L21 Co2MnSi, substitutional Au impurity at the Si site (AuSi), dopant: Au, 25%
functional: MS1
N(E) within ~0.4 eV of EF: 0.512 states/eV per atom
spin polarisation in the vicinity of the Fermi level: 0.26 %
total magnetization of the cell: 19.56 Bohr magnetons
maximum site-projected spin moment: 3.272 Bohr magnetons

La4Te2SeS (P2/m), P substituting for Se, 1 in 4
functional: r2SCAN
remark: doubtful: the average over energy may be far from the value at the Fermi level itself, and can even change the other way
N(E) within ~0.4 eV of EF: 0.473 states/eV per atom

Sc6ZnSe5 (C2/m)
functional: r2SCAN+SOC
N(E) within ~0.4 eV of EF: 0.391 states/eV per atom

Ti3Fe intermetallic (Cmcm), neutral missing Ti atom (VTi) (14-fold site), 24-atom host supercell
functional: SG4
N(E) within ~0.4 eV of EF: 1.314 states/eV per atom

YbPdIr intermetallic (Imma)
functional: SCAN
N(E) within ~0.4 eV of EF: 0.500 states/eV per atom

Ir2Rh3Co5 intermetallic (P3m1), substitutional Fe impurity at the Co site (FeCo) (site 3 of 5), dopant: Fe, 6.67%
functional: r2SCAN
N(E) within ~0.4 eV of EF: 1.027 states/eV per atom
spin polarisation in the vicinity of the Fermi level: -17.17 %
total magnetization of the cell: 33.88 Bohr magnetons
maximum site-projected spin moment: 3.106 Bohr magnetons

ZrIn6 intermetallic (Fm-3m), substitutional Ag impurity at the In site (AgIn), site fraction 1/24
functional: MS-B86bl
N(E) within ~0.4 eV of EF: 0.494 states/eV per atom

SrCu2O3 (Cmmm), Cd substituting for Sr, 1 in 6
functional: BLYP
N(E) within ~0.4 eV of EF: 0.337 states/eV per atom

Pd3In intermetallic (Pm-3m), substitutional Be impurity at the Pd site (BePd), site fraction 1/24
functional: SCAN+rVV10
N(E) within ~0.4 eV of EF: 0.563 states/eV per atom

NbV2Ga2 intermetallic (C2/m), neutral missing Ga atom (Va_Ga), 30-atom host supercell
functional: HISS
N(E) within ~0.4 eV of EF: 0.430 states/eV per atom

YAu6Al intermetallic (C2/m), neutral antisite Au on the Y sublattice (AuY), 32-atom host supercell
functional: HSE12
N(E) within ~0.4 eV of EF: 0.254 states/eV per atom

Hf3Ta2Ge3 (hafnium tantalum germanide) (P6_3/mcm), substitutional Pb impurity at the Ge site (PbGe), site fraction 1/12
functional: r2SCAN+SOC
N(E) within ~0.4 eV of EF: 0.481 states/eV per atom

Nb13W3 intermetallic (Amm2), neutral missing Nb atom (VNb) (site 7 of 7), 32-atom host supercell
functional: vdW-DF2
N(E) within ~0.4 eV of EF: 1.138 states/eV per atom

Hf5ZrZn2O2 (hafnium zirconium zinc oxide) (Amm2)
functional: PBEsol
N(E) within ~0.4 eV of EF: 0.627 states/eV per atom
Voigt–Reuss–Hill shear modulus: 83.90 GPa
Young's modulus E in the Hill approximation: 213.7 GPa
maximum phonon frequency at Γ (simulation cell): 458.9 cm-1
ΔH_mix relative to Zr3ZnO (Cmcm) and Hf3ZnO (Cmcm): 0.218 meV/atom
VRH Poisson's ratio: 0.273

TiTa3Co8 intermetallic (P-4m2), substitutional Zr impurity at the Ta site (ZrTa) (next to 12 Co and 4 Ta), site fraction 1/6
functional: PBEsol
N(E) within ~0.4 eV of EF: 1.380 states/eV per atom
spin polarisation in the vicinity of the Fermi level: -11.20 %
total magnetization of the cell: 4.854 Bohr magnetons
maximum site-projected spin moment: 0.349 Bohr magnetons

La2MnAu3Ge4 (lanthanum manganese gold germanide) (P-4m2), neutral antisite Ge on the Au sublattice (GeAu) (4-fold site), 30-atom host supercell
functional: PBEsol
N(E) within ~0.4 eV of EF: 0.509 states/eV per atom
spin polarisation in the vicinity of the Fermi level: -29.80 %
total magnetization of the cell: 10.24 Bohr magnetons
maximum site-projected spin moment: 3.393 Bohr magnetons

Sr2Pt4Zn3Ga intermetallic (P-4m2)
functional: r2SCAN
N(E) within ~0.4 eV of EF: 0.321 states/eV per atom

Zr3Cr2N5 (zirconium chromium nitride) (C2/m), neutral missing Cr atom (VCr), 30-atom host supercell
functional: r2SCAN+rVV10
N(E) within ~0.4 eV of EF: 0.252 states/eV per atom
spin polarisation in the vicinity of the Fermi level: -3.69 %
total magnetization of the cell: 11.46 Bohr magnetons
maximum site-projected spin moment: 2.429 Bohr magnetons

InAlBSb3 (Imm2)
functional: r2SCAN+SOC
N(E) within ~0.4 eV of EF: 0.080 states/eV per atom

Ca2PtGe3 (P6/mmm), Ga substituting for Ge, 1 in 12
functional: r2SCAN
N(E) within ~0.4 eV of EF: 0.289 states/eV per atom

NbCr6Sn3Ge3 (niobium chromium tin germanide) (P3m1)
functional: r2SCAN
N(E) within ~0.4 eV of EF: 0.948 states/eV per atom

Fe3Pt4PdNi4 intermetallic (Pm), neutral missing Fe atom (VFe) (next to 5 Ni and 7 Pt), 24-atom host supercell
functional: PBEsol
N(E) within ~0.4 eV of EF: 0.885 states/eV per atom
spin polarisation in the vicinity of the Fermi level: -37.13 %
total magnetization of the cell: 24.39 Bohr magnetons
maximum site-projected spin moment: 3.117 Bohr magnetons

Nb5Au2 intermetallic (I4/mmm), neutral antisite Nb on the Au sublattice (NbAu), 35-atom host supercell
functional: r2SCAN+SOC
N(E) within ~0.4 eV of EF: 0.887 states/eV per atom

Ta6VC7 (R-3m), W substituting for Ta (site 1 of 3), 5.56% W
functional: PBEsol
N(E) within ~0.4 eV of EF: 0.359 states/eV per atom